Simulation summary

Formula & System & Method & Remark & Result \\
\hline
Si(111) with one F bonded to every outermost Si atom & etch step (*Si)3Si• + CHF3(g) → (*Si)3SiF + CHF2(g) (the dangling bond taking F from CHF3), 1.15 nm² surface cell & HSE06-D3(BJ)//r²SCAN+rVV10 with a CCSD(T) cluster correction & not checked against measurements & adsorption energy before reaction (negative if bound) -0.16 eV; reaction energy (from the separated reactants to the separated products) -0.21 eV; reaction energy (from the separated reactants to the adsorbed products, before desorption) -0.32 eV; desorption energy of the gaseous product 0.11 eV \\
α-cristobalite SiO2(101) with 4.9 single silanols per nm² & reaction O-SiH2I* + H → O-SiH2* + HI (ligand's removal by a hydrogen atom; following O-H* + SiH2I2 → O-SiH2I* + HI; the grafted Si is bonded to one O of the surface), 1.63 nm² cell & HSE06-D3(BJ)//r²SCAN+rVV10 & not checked against measurements; no other adsorption site was searched & adsorption energy before reaction (negative if bound) 0.03 eV \\